Simulation summary

When tris(cyclopentadienyl)lanthanum adsorbed on a full inhibitor layer of aniline (bound by aniline → C6H6N* + ½ H2; 2.7 per nm²) on clean W(110) (A = 1.48 nm² per cell) is calculated with optB88-vdW//r2SCAN+rVV10 (remark: not checked against measurements), the molecular ΔE_ads (negative for binding) is -1.34 eV. We ran r2SCAN+rVV10 on tetrakis(dimethylamido)hafnium adsorbed on a full inhibitor layer of 3-hexyne (bound by hexyne + H* → C6H11*; 3.1 per nm²) on TiN(111), with a full layer of O in the places of the next N, and H on one O in three (1.62 nm² cell) (remark: not checked against measurements) and found that its molecular ΔE_ads (negative for binding) is -0.70 eV. We ran r2SCAN+rVV10 on tricarbonyl(trimethylenemethane)ruthenium adsorbed on a full inhibitor layer of (dimethylamino)trimethylsilane (bound by SiMe3(NMe2) + H* → SiC3H9* + C2H7N; 3.1 per nm²), less one molecule per cell, on hydroxylated (1̄11) surface of monoclinic HfO₂ with terminal and bridging OH coverages of 2.3 and 2.3 nm⁻², respectively (A = 1.31 nm² per cell) (remark: not checked against measurements; the reference layer relaxed to a lower form) and found that its molecular ΔE_ads (negative for binding) is -0.66 eV.